Calculated properties

1. Tm3CuSiS7 (P6_3): r2SCAN shifted to the HSE06 gap index of refraction at 589 nm for light polarized perpendicular to the c-axis 2.73, RI at 589 nm (along c) 2.65
2. Y3Ir8B6 (Fmmm): DFT (r2SCAN) average Bader charge of Y 1.79 e, average Bader charge of Ir -0.72 e, average Bader charge of B 0.07 e
3. C10H10AgBF4N4S (P2_12_12): r2SCAN+rVV10 electron effective mass along a 2.4 m₀, conduction-band effective mass along b 21 m₀
4. Cs2KAg2F7 (I4/mmm): DFT (r2SCAN) cesium electric field gradient (V_zz) -0.70 ×10²¹ V/m², Cs quadrupolar asymmetry parameter η_Q 0.00, unsigned quadrupole coupling constant (QCC) of Cs 0.058 MHz, highest Cs NQR frequency 0.012 MHz, potassium electric field gradient (V_zz) 0.09 ×10²¹ V/m², K quadrupolar asymmetry parameter η_Q 0.00